{"formula": "Li₅PTe", "sg": "P4/mmm", "xc": "HSE06", "theoretical band-gap energy [eV]": 1.7}
{"formula": "NiNbV₂", "sg": "P4/mmm", "xc": "PBEsol", "bulk modulus K [GPa]": 195}
{"formula": "In₂Rh", "sg": "I4/mcm", "xc": "HSE06", "D(E) averaged from about 0.4 eV below to about 0.4 eV above E_F [states/eV per atom]": 0.409}
{"formula": "Sb2CrO2Te3", "sg": "I4/mmm", "xc": "r2SCAN", "crystal density [g/cm³]": 6.873, "mean nearest-neighbor separation [Å]": 2.495, "lattice constant a [Å]": 3.901, "c-axis lattice parameter [Å]": 22.56, "average Te-site bond length (first coordination sphere) [Å]": 2.732}